Calculated properties

Crystal	Symmetry	Case	expt.	Theory	Remark	Result
In3Al2PSb4	R3m	+3% biaxial strain in the (0001) plane	-	PET-OMat-S (machine-learned potential)	without LO-TO splitting	highest optical phonon frequency at Γ 399 cm-1
chalcopyrite ZnSnP2	I-42d	at 3 GPa	ZnSnP2 (I-42d) at ambient pressure: band gap 1.66 eV (298 K, direct)	revTPSS	-	calculated minimum direct energy gap 1.147 eV
TaCu3S2Te2	Cmm2	-	-	DSH	-	calculated minimum direct energy gap 2.737 eV
Ge3Si11	R3m	-	-	DFT-PBEsol	without LO-TO splitting	highest optical phonon frequency at Γ 495 cm-1
In6Ni	P4/mmm	-	-	DFT-r2SCAN	-	enthalpy of formation -0.02 eV per atom
Al4ScP5	I-4	on the lattice of ScAl4As5	-	DFT-HSE06	-	⟨d_NN⟩ 2.476 Å; average of the 4 shortest interatomic distances from the P site 2.501 Å
SnCuAu4	Cmmm	-	-	DFT (LDA)	-	density of states N(E) averaged over approximately E_F ± 0.2 eV 0.307 states/eV per atom
BiIn2LaTe3S	Pm	-	-	DFT-r2SCAN	-	enthalpy of formation -0.79 eV per atom
AlInSe2	I4/mcm	-	-	DFT-HSE06	-	calculated bandgap 0.00 eV
ZrMgN2	R-3m	+2% biaxial strain in the (0001) plane	-	DFT (LDA)	-	E_strained − E_unstrained 13.92 meV/atom; mean biaxial stress (tension positive) 9.939 GPa
TiTaHfAl5	P4/mmm	-	-	DFT-PBEsol	without LO-TO splitting	highest optical phonon frequency at Γ 315 cm-1
Ti4PAsBiSb	P2/m	-3% biaxial strain in the (001) plane	-	DFT-PBEsol	-	density of states N(E) averaged over approximately E_F ± 0.2 eV 0.681 states/eV per atom; E_strained − E_unstrained 16.32 meV/atom; mean biaxial stress (tension positive) -4.634 GPa